C12H12N4 in No. 14 / r²SCAN+rVV10 / stiffness coefficient c44 10.5 GPa / stiffness coefficient c55 5.2 GPa / stiffness coefficient c66 2.0 GPa / stiffness coefficient c15 -1.7 GPa / stiffness coefficient c25 -0.9 GPa / stiffness coefficient c35 2.4 GPa
potassium yttrium uranium selenide (K4Y3USe8) in No. 166 / r²SCAN+rVV10 / magnetic moment 0.19 μ_B/atom
Mg3Hf2 intermetallic in No. 166 / r²SCAN / real part of the relative permittivity at 633 nm -17 / optical dielectric constant (imaginary part, 633 nm) 27
SrAu2Zn5 in Immm / r²SCAN / formation energy -0.34 eV per atom
SrIrSi in Cmce / r²SCAN / absorption cross section per unit volume of a small sphere in water from 400 to 700 nm 22 μm²/μm³ / absorption cross section per unit volume of a small sphere in water from 700 to 1350 nm 6.4 μm²/μm³
palladium platinum antimonide (Pd5Pt6Sb) in No. 71 / r²SCAN / CIELAB lightness 86 / a* 1 / colour coordinate b* 5 / metric chroma C*_ab 5
PdSiP in C2/m / r²SCAN / reflectance (λ = 450 nm) 38 % / reflectance (λ = 550 nm) 41 % / reflectance (λ = 633 nm) 43 % / reflectance (λ = 650 nm) 43 %
Mg2NiGa6 in C2/m / r²SCAN / NN Ni–Ga separation 2.47 Å / NN Mg–Ga separation 2.92 Å
Mg4VRh5 intermetallic in No. 123 / r²SCAN / plasma frequency ω_p 4.15 eV / √⟨v_F²⟩ 4.33 ×10⁵ m/s / electrical resistivity times electron MFP 13.8 ×10⁻¹⁶ Ω m² / ω_p,min 2.97 eV / largest intraband plasma frequency 4.63 eV / resistivity–mean free path product along the best axis 11.3 ×10⁻¹⁶ Ω m²
Sr4Mg3Pd2 intermetallic in No. 12 / r²SCAN / average QTAIM charge of Sr 1.10 e / average QTAIM charge of Mg 0.38 e / average QTAIM charge of Pd -2.77 e
Y4ScS4 in I4/m / r²SCAN / CIELAB lightness 80 / a* 3 / colour coordinate b* 15 / metric chroma C*_ab 15
ScVO2(SeO3)2 in No. 14 / r²SCAN / number of electrons in occupied 3d states per Sc atom 1.1 / VBM-referenced center of mass of the occupied Sc 3d partial DOS -3.20 eV / number of electrons in occupied 3d states per V atom 2.9 / VBM-referenced center of mass of the occupied V 3d partial DOS -3.17 eV / number of electrons in occupied 4p states per Se atom 2.1 / VBM-referenced center of mass of the occupied Se 4p partial DOS -4.91 eV
Ba2Cu2CoO2S2 in No. 139 / r²SCAN / zz component of the Ba electric-field-gradient tensor in its principal axis system -6.95 ×10²¹ V/m² / Ba-site field-gradient asymmetry parameter 0.27 / size of the Ba NMR quadrupolar coupling C_Q 39.7 MHz / highest-frequency Ba NQR line 20.1 MHz / zz component of the Cu electric-field-gradient tensor in its principal axis system 0.84 ×10²¹ V/m² / Cu-site field-gradient asymmetry parameter 0.05
CoRuAl2 intermetallic in No. 123 / r²SCAN / unscreened Drude plasma energy 4.82 eV / energy of the lowest-lying plasmon 21.11 eV / −ε′/ε″ (633 nm) 0.17 / solar-weighted absorptance of an optically thick sample 43 % / visible transmittance T_vis at a film thickness of 10 nm 36 % / average interband ε₂ between 800 and 2500 nm 26
CaPt3O4 in Pm-3n / r²SCAN / formation energy -1.24 eV per atom
cesium mercury bromide (Cs2HgBr4) in No. 62 / r²SCAN+rVV10 / number of electrons in occupied 5p states per Cs atom 6.0 / VBM-referenced center of mass of the occupied Cs 5p partial DOS -6.85 eV / number of electrons in occupied 5d states per Hg atom 10 / VBM-referenced center of mass of the occupied Hg 5d partial DOS -5.61 eV / number of electrons in occupied 4p states per Br atom 5.6 / VBM-referenced center of mass of the occupied Br 4p partial DOS -1.15 eV
VWMn4 intermetallic in No. 216 / r²SCAN / CIELAB lightness 82 / a* -1 / colour coordinate b* 1 / metric chroma C*_ab 1
cesium zinc fluoride (Cs4Zn3F10) in No. 64 / r²SCAN / NN Zn–F separation 1.93 Å / NN Cs–F separation 2.94 Å
barium calcium cobalt fluoride (BaCa2CoF8) in No. 10 / r²SCAN+U / hole effective mass along [010] 14 mₑ
C14H12CuN6O2S2 in P-1 / r²SCAN+rVV10 / formation energy -0.12 eV per atom
Ta4CuSi in I422 / r²SCAN / zz component of the Ta electric-field-gradient tensor in its principal axis system -12.7 ×10²¹ V/m² / Ta-site field-gradient asymmetry parameter 0.04 / size of the Ta NMR quadrupolar coupling C_Q 976 MHz / highest-frequency Ta NQR line 209 MHz / zz component of the Cu electric-field-gradient tensor in its principal axis system 3.09 ×10²¹ V/m² / Cu-site field-gradient asymmetry parameter 0.00
Sr2Br3Cl in No. 12 / r²SCAN+rVV10 / hull distance 46 meV atom⁻¹ / cohesive energy per atom 4.13 eV per atom / mass per unit volume 3.69 g/cm3
BaAgTe2Se4 in I-42m / r²SCAN+rVV10 / zz component of the Te electric-field-gradient tensor in its principal axis system -64.4 ×10²¹ V/m² / Te-site field-gradient asymmetry parameter 0.00 / zz component of the Se electric-field-gradient tensor in its principal axis system 40.2 ×10²¹ V/m² / Se-site field-gradient asymmetry parameter 0.38
La4Mg3Ga in P4/mmm / r²SCAN / volume per atom 30.3 Å^3/atom